DFT results

According to RPBE, a 3-atom Cu cluster on bare RuO2(110) (lowest form found, unreacted with the surface) (remark: the same calculation in r2SCAN+rVV10 missed its lab check; the slab's magnetism may be an artefact) has an energy gain per atom on clustering of isolated adatoms (positive if clustering is favorable) of 0.62 eV, a detachment energy of one atom to an isolated adatom of 0.57 eV, a ΔE per atom relative to bulk metal of 0.71 eV and an Eb/n relative to isolated gas-phase atoms (positive = bound) of 2.33 eV. According to LAK on r2SCAN geometries, an O atom (bonded to 3 In and 1 Zn; 2.72 Å from the defect) at interstitial H (charge +1; as a hydroxyl; nearest metals Zn at 2.3 Å, Zn at 2.4 Å, In at 2.4 Å, Zn at 2.4 Å and In at 2.8 Å) in amorphous In-Zn oxide (In:Zn = 1:2) (remark: such values missed their lab check; a learned potential made the glass) has an oxygen-17 quadrupolar coupling C_Q of -2.21 MHz. At the transition-state theory on r2SCAN+rVV10 level, one CO2 molecule in organosilicate glass (SiCOH) with CH3/Si = 1/3 (Si30C10O55H30 model) (remark: not checked against measurements; the glass is a bond-switching model; may hold only below about 10^5 Pa; uncertain by an order of magnitude or more; a real film may be far more permeable; in some cells one of the path's saddles is unconfirmed, so the barrier may be too low) shows a log10 of the permeability coefficient in mol/(m·s·Pa) at infinite dilution and 25 °C, median over 5 simulation cells of -19.4. According to transition-state theory on ωB97M-V//r2SCAN+rVV10 with a CCSD(T) cluster correction, the etch step (*NH)(*O)2SiF + HCl(g) → (*O)2SiClF···*NH2 (HCl adding across the Si-N back bond; NH in place of one of the site's O neighbours) on α-cristobalite SiO2(101) with 4.9 Q3 silanols per nm² (1.63 nm² slab cell) (remark: r2SCAN+rVV10 missed its lab check on barriers) has a log10 r (r in s⁻¹ per free site) from the gas phase at 1 Torr, 25 °C of -9.3, a log10 r (r in s⁻¹ per free site) from the gas phase at 1 Torr, 250 °C of -4.4, a log10 r (r in s⁻¹ per free site) from the gas phase at 1 Torr, 600 °C of -1.7, a log10 of the unimolecular rate constant in s⁻¹ at 25 °C, adsorbed state to transition state of -4.2, a log10 of the unimolecular rate constant in s⁻¹ at 250 °C, adsorbed state to transition state of 2.6 and a log10 of the unimolecular rate constant in s⁻¹ at 600 °C, adsorbed state to transition state of 6.1. At the LDA level, perovskite-structured CaTiO3 ((110) film at +2% biaxial strain, space group Pna21, pseudocubic axes a ≤ b) (remark: not checked against measurements) shows a site-averaged Ti polar displacement δa of 0.000 Å, an average Ti polar off-centering along b of 0.000 Å and a polar displacement parallel to c averaged over titanium sites of 0.077 Å. According to PBEsol on r2SCAN geometries, glide on (111) with slip vector 1/2[1-10] in cubic cobalt disilicide (CoSi2) (Fm-3m) (slip between atomic layers 1.54 Å apart, 3% compression along the plane normal, energies as enthalpies at fixed normal stress) (remark: not checked against measurements) has a γ_usf with in-plane atomic positions held fixed and relaxation along the plane normal of 1788 mJ/m². At the HSE06//r2SCAN+rVV10 level, Si0.5Ge0.5(100)-(2×1), with one H on each dimer atom, after adsorbing 1.6 O per nm² (1.23 nm² cell) (remark: a rebuilt layer, which a real surface needn't reach; one random arrangement of the alloy; r2SCAN+rVV10 missed its lab check on level shifts) shows a change in the vacuum level from the unmodified surface, with potentials aligned deep in the slab of 0.07 eV. According to LAK on r2SCAN geometries, a Zn atom (bonded to 4 O at 1.94 to 2.02 Å) (the higher in coupling of 2 such) in amorphous In-Ga-Zn oxide (In:Ga:Zn = 1:3:6) (defect-free, quenched sample 3) (remark: such values missed their lab check; a learned potential made the glass) has a ⁶⁷Zn quadrupolar coupling constant C_Q of -16.0 MHz. According to DD-PBE0 on HSE06 geometries, a nearest-neighbor V(Si)–O(C) pair in 4H-carborundum (4H polytype, charge 0, spin 1, on the hexagonal site of C and the quasi-cubic site of Si, about Cs symmetry, nucleus: Si with 4 C at 1.82 to 1.90 Å, 1.82 Å from the atom with the most spin, mean of 2 alike, the lower in isotropic coupling's size of 2 such) (remark: the isotropic part lacks core polarization) has an isotropic part of the ²⁹Si hyperfine tensor of 10.9 MHz and an axial spin-dipolar term b of the ²⁹Si A-tensor (A∥ = a_iso + 2b) of -0.40 MHz. According to PBEsol, C migration by the vacancy mechanism in α-Al2O3 (R-3c) (path: the lowest for long-range travel, on O's site, paired with a vacancy of O, charge -2) (remark: a rival form or path lies close; not checked against measurements) has a ΔP_min, lowest principal value of the transition-state elastic dipole tensor less the orientational average of the ground-state one (P > 0 for expansion) of -0.4 eV, a ΔP2 (ΔP1 ≤ ΔP2 ≤ ΔP3), principal values of the saddle-point elastic dipole minus the orientation-averaged ground-state dipole, positive = expansive of 7.1 eV and a largest principal value of the saddle-point elastic dipole tensor relative to the orientationally averaged ground-state dipole tensor (positive for lattice expansion) of 9.1 eV. According to r2SCAN+rVV10, the ligand transfer F* + GeCl4 → Cl* + GeFCl3, which hands Cl to a top Ga atom (originally bonded to 3 F and 2 O) on F-terminated β-Ga2O3(010) (11.6 F/nm²) (1.37 nm² slab cell) (remark: the ligand ends on another atom; the surface is metastable, as it has a lower form) has a Cl-Ga distance in the product between the atoms that were meant to bond of 3.57 Å. At the ωB97M-V//ωB97X-D3(BJ) level, the breakup of the free negative ion VO2Cl⁻ into VO2 and Cl⁻ fragments (remark: not checked against measurements; unsure, as CCSD(T) disagrees) shows an energy change on dissociation at 0 K of 3.72 eV. According to r2SCAN+rVV10, the reaction [C2H5O]* + HfCl4 → Cl* + [C2H5O]HfCl3 at a full inhibitor layer of ethanol (bound by EtOH → C2H5O* + ½ H2; 4.7 per nm²) on clean Cu(111) (in-plane cell area 1.48 nm²) has an atoms-in-molecules (AIM) charge of the reacting Cu atom at the transition state of 0.12 e, an atoms-in-molecules (AIM) charge of the reacting O atom at the transition state of -1.20 e, an atoms-in-molecules (AIM) charge of the reacting Hf atom at the transition state of 2.47 e and an atoms-in-molecules (AIM) charge of the reacting Cl atom at the transition state of -0.63 e. At the r2SCAN+rVV10 on rescaled r2SCAN geometries level, He trapped at a vacancy of N in TaN (P-6m2) (remark: not checked against measurements) shows a common logarithm of the vacancy content per matrix atom that puts half of the He in He–vacancy complexes at 100 °C of -22.8, a common logarithm of the vacancy content per matrix atom that puts half of the He in He–vacancy complexes at 400 °C of -13.2 and a common logarithm of the vacancy content per matrix atom that puts half of the He in He–vacancy complexes at 800 °C of -8.9. According to r2SCAN, an O atom (bonded to 1 In and 2 Ga; 3.24 Å from the defect) at interstitial H (charge -1; as a hydroxyl; nearest metals Ga at 2.6 Å, In at 2.6 Å, Ga at 2.6 Å, In at 2.7 Å and Ga at 3.1 Å) in amorphous In-Ga-Zn-O (In:Ga:Zn = 2:2:1) (remark: such values missed their lab check; a learned potential made the glass; it may ionize in a larger cell; metals trap two of the electrons, and in HSE06 such forms are almost never as stable as charge +1) has an oxygen-17 quadrupolar coupling C_Q of 5.57 MHz and a η (EFG) of 0.40. At the rev-vdW-DF2 level, the reaction chain-C6* → CCCCC* + C* on Si-terminated PtSi(011) (axes b < a < c) (chain-C6: a chain of bare carbon atoms) (remark: this method missed its lab check) shows an energy barrier for the surface reaction from the adsorbed initial state of 2.60 eV.